Simulation summary

| Crystal | Symmetry | Case | Functional | Remark | Highest phonon wavenumber at q = 0 (without LO–TO splitting) [1/cm] |
|---|---|---|---|---|---|
| HfTiO | P3m1 | - | MACE-MPA-0 (machine-learned potential) | without LO-TO splitting | 358 |
| Ba2Mg3Ge | R-3m | - | DFT-HSE06 | without LO-TO splitting | 268 |
| NbTaC2 | P4mm | - | DFT-PBEsol | without LO-TO splitting | 647 |
| InSnSb | P3m1 | with the lattice vectors of AuSnSb | DFT-PBEsol | without LO-TO splitting | 149 |
| MgHg2ZnTe4 | P3m1 | with the lattice vectors of CdHg2ZnTe4 | DFT-PBEsol | without LO-TO splitting | 257 |
| CaZrIr2 | P4/mmm | (001) in-plane biaxial strain of -1.5% | DFT-HSE06 | without LO-TO splitting | 267 |
| Al4NSb3 | I-42m | under uniaxial strain of +4.5% in the [110] direction | DFT-PBEsol | without LO-TO splitting | 553 |
| In2O | P6_3mc | with the lattice vectors of Sc2O | DFT-r2SCAN | without LO-TO splitting | 242 |
| Ta4CSb2P | P-3m1 | - | PET-OMat-S (machine-learned potential) | without LO-TO splitting | 535 |
| BaCaAg2Te2F2 | P4mm | - | DFT-r2SCAN | without LO-TO splitting | 261 |
| Heusler NbCo2Al | - | (001) in-plane biaxial strain of -0.8% | DFT-HSE06 | without LO-TO splitting | 323 |
| Au3TaSSe3 | R3m | - | PET-MAD-S 1.6+D3(BJ) (machine-learned potential) | without LO-TO splitting | 365 |